- InGeO$_3$ (space group No. 162), Pb-for-Ge substitution, on 1 of 6 sublattice sites: r²SCAN substitution energy 2.2 eV
- InGa$_2$As$_3$ (space group No. 25), Be-for-Ga substitution (site 2 of 3), on 1 of 8 sublattice sites: r²SCAN (remark: doubtful) substitution energy 0.8 eV
- Ge$_7$Si$_5$C$_2$ (space group No. 160), Ga-for-Ge substitution (site 7 of 7), on 1 of 21 sublattice sites: DFT-LDA (remark: doubtful: it includes the strain energy of another functional's geometry) substitution energy 0.2 eV
- Ge$_2$Si$_{13}$C (space group No. 8), Sn-for-Si substitution (site 13 of 13), on 1 of 39 sublattice sites: optB88-vdW (remark: doubtful: it includes the strain energy of another functional's geometry) substitution energy 0.7 eV
- Ba$_4$AgZn (space group No. 123), Al-for-Zn substitution, on 1 of 4 sublattice sites: PET-OMat-S (machine-learned potential) substitution energy 0.1 eV
- orthorhombic V2TiMoO8 (space group Cmm2), N_O (site 3 of 4), 1 in 16: GGA-PBEsol (remark: doubtful: the cell isn't fully relaxed) substitution energy 3.1 eV
- stannite SnHgCu2Te4, Ag_Cu, 1 in 8: mBEEF (remark: doubtful: it includes the strain energy of another functional's geometry) substitution energy 0.0 eV
- W2Se3Te (space group Pmm2), Sb substituting for Te, 1 in 4: rVV10 substitution energy 1.2 eV
- TiMnCu$_4$Ga$_2$ (space group No. 123), W-for-Ti substitution, on 1 of 4 sublattice sites: DFT-LDA (remark: doubtful: it includes the strain energy of another functional's geometry) substitution energy 2.3 eV
- andalusite (Al$_2$SiO$_5$), Cu-for-Si substitution, on 1 of 4 sublattice sites: r²SCAN+D4 substitution energy 10.2 eV
- Cu$_3$Sn (space group No. 194), W-for-Cu substitution, on 1 of 18 sublattice sites: MS-B86bl (remark: doubtful: it includes the strain energy of another functional's geometry) substitution energy 2.2 eV
- Ca$_5$Sn$_3$H (space group No. 69), Cd-for-Ca substitution (4-fold site), on 1 of 20 sublattice sites: GGA-PBEsol substitution energy 0.7 eV
- Ba2CaPt7Al2 (space group C2/m), Ga substituting for Al, 1 in 6: r²SCAN substitution energy 0.6 eV
- HgTe (space group F-43m), Sn substituting for Te, 1 in 16: DFT-LDA (remark: doubtful: it includes the strain energy of another functional's geometry) substitution energy 1.1 eV
- YAlO$_3$ (yttrium orthoaluminate) (space group No. 62), Ge-for-O substitution (5-fold site), on 1 of 24 sublattice sites: MACE-MPA-0 (machine-learned potential) substitution energy 12.0 eV
- Zr$_2$Ti$_3$Si$_4$ (space group No. 14), Ga-for-Si substitution (next to 1 Si, 5 Ti and 3 Zr), on 1 of 16 sublattice sites: GGA-PBEsol substitution energy 1.0 eV
- Sr$_2$AlNbO$_6$ (strontium aluminum niobate) (space group No. 225), Pt-for-Nb substitution, on 1 of 4 sublattice sites: MACE-MPA-0 (machine-learned potential) substitution energy 8.7 eV
- Hf$_4$SiP (space group No. 124), Zr-for-Hf substitution, on 1 of 16 sublattice sites: r²SCAN+D3(BJ)-ATM+SOC (remark: doubtful: it includes the strain energy of another functional's geometry) substitution energy -0.1 eV
- HfCu4Zn4 (space group I4/mmm), Li substituting for Zn, 1 in 12: GGA-PBEsol substitution energy -0.1 eV
- Co2AlSi2 (space group P-3m1), Tl substituting for Al, 1 in 6: PET-MAD-S 1.6 (machine-learned potential) substitution energy 3.8 eV
- KS (dipotassium disulfide) (space group No. 189), Se-for-S substitution (site 1 of 2), on 1 of 18 sublattice sites: r²SCAN substitution energy 0.1 eV
- SrHfP2 (space group R3m), Te substituting for P (6-fold site), 1 in 14: r²SCAN+SOC (remark: doubtful: it includes the strain energy of another functional's geometry) substitution energy 0.4 eV
- ScHf$_2$ZrN$_4$ (space group No. 10), O-for-N substitution (next to 3 Hf, 1 Sc and 2 Zr), on 1 of 16 sublattice sites: HSE substitution energy -1.2 eV
- Zr$_3$Zn$_3$N (space group No. 227), Hf-for-Zr substitution, on 1 of 12 sublattice sites: r²SCAN substitution energy 0.1 eV